With r2SCAN meta-GGA, we obtain for a Si vacancy next to interstitial H in beta-trisilicon tetranitride (P63/m) (total magnetic moment 0 μB for q = -1 and 1 μB for q = -2, metastable configuration at q = -1) (remark: a lower electronic state was found; one charge is never the lowest (negative U); this method missed its lab check) a double acceptor level (-/2-) above E_v of 0.63 eV and a double acceptor level (-/2-) below E_c of 4.36 eV. With transition-state theory on PBEsol with r2SCAN+rVV10's prefactor, we obtain for a single B adatom on the W(100) surface (remark: the same calculation in r2SCAN+rVV10 missed its lab check on barriers; the prefactor is assumed, and may be tenfold off) a rate constant k_hop(25 °C) per path, second easiest direction of 1.7e-23 s⁻¹, a rate constant k_hop(100 °C) per path, second easiest direction of 2.9e-16 s⁻¹, a rate constant k_hop(250 °C) per path, second easiest direction of 5e-08 s⁻¹ and a rate constant k_hop(400 °C) per path, second easiest direction of 0.0019 s⁻¹. With ωB97M-V/SMD//B3LYP-D4 with no outer waters, we obtain for the [AsO2(C6H4O2)]³⁻ anion in water (trigonal pyramidal, singlet, ligand bound by 1 phenolic O; ligand, in any protonation state: catecholate) an intrinsic atomic orbital partial charge on arsenic of 1.13 e, an intrinsic atomic orbital charge on the catecholate ligand of -1.65 e and an average net charge per oxo ligand from IAO population analysis of -1.24 e. Calculations on a free-standing (010) slab of monoclinic (P21/c) ZrO2 with 6 cation layers (H2O coverage of 2 per 27 Å² on each side) with r2SCAN+rVV10 (remark: not checked against measurements) yield an interlayer relaxation between cation layers 1 and 2 relative to the bulk (numbered from the surface, averaged over both faces) of 0.3 %, an interlayer relaxation between cation layers 2 and 3 relative to the bulk (numbered from the surface, averaged over both faces) of 0.1 % and an interlayer relaxation between cation layers 3 and 4 relative to the bulk (numbered from the surface, averaged over both faces) of 0.0 %. Calculations on Os on Ga's site in zinc-blende GaAs (F-43m) (net spin 1 μB at charge 0 and 2 μB at charge -1) with HISS (remark: the spin is unsure; from an extrapolated curve; such barriers missed their lab check, and real ones can be far lower) yield a classical barrier for electron capture at charge state 0 (configuration-coordinate diagram) of 0.08 eV and a classical barrier for hole capture at charge state -1 (configuration-coordinate diagram) of 1.99 eV. Calculations on a free-standing 1.17 nm thick (111) film of HfN (Fm-3m) (9 atomic layers, both faces Hf-terminated) with r2SCAN meta-GGA (remark: magnetic here, unlike the bulk, perhaps spuriously) yield an optimized spacing between layers 1 and 2, counted from the top surface of 1.315 Å, an optimized spacing between layers 2 and 3, counted from the top surface of 1.242 Å and an optimized spacing between layers 3 and 4, counted from the top surface of 1.334 Å. Calculations on the aqueous cleavage of the Si-O bond of Si(C2H5)(CH3)2-OSiH3 (a cluster model of a silylated oxide or low-k film) by HF with H3O⁺ (3 further explicit waters, etchant at 1 mol/L, its parts already together, direct path with no adduct) with ωB97M-V/C-PCM//B3LYP-D4 (remark: this method missed its lab check; the change with temperature is unreliable) yield a log10 of the per-bond transition state theory rate in s⁻¹ at 80 °C with 1 M preformed etchant complex of -0.6. With rev-vdW-DF2 on r2SCAN+rVV10 geometries, we obtain for single Re atom on S-deficient freestanding monolayer 1T-HfS2, one S atom removed from the top surface (remark: not checked against measurements) a penetration barrier from above, relative to the landing site of 1.45 eV and a penetration barrier from below, relative to the landing site of 1.79 eV.